Computed values

1. La4MoSbSe2 (P2/m): SevenNet-l3i5 (machine-learned potential) V/N 31 Å³/atom
2. Sc3GeN (#221), at a pressure of 6 GPa: DFT-LDA V/N 15 Å³/atom
3. Ru2RhNi2Ga5 (#166), uniaxial strain ε = +0.5% along [0001]: DFT (PBEsol) V/N 13 Å³/atom
4. TiSi (Cmmm), +1% uniaxial strain along [001]: DFT (r2SCAN) V/N 14 Å³/atom
5. PI5 (phosphorus pentaiodide) (#129), at a pressure of 8 GPa: r2SCAN+D3(BJ) V/N 31 Å³/atom
6. Mg2ZnAs2 (#72), uniaxial strain ε = +3% along [001]: PET-OMAD-S (machine-learned potential) V/N 20 Å³/atom
7. NiMoF6 (#148), uniaxial strain ε = -1.2% along [0001]: MACE-MPA-0 (machine-learned potential) V/N 14 Å³/atom
8. PtTe2O6F2 (#147): rev-vdW-DF2 V/N 14 Å³/atom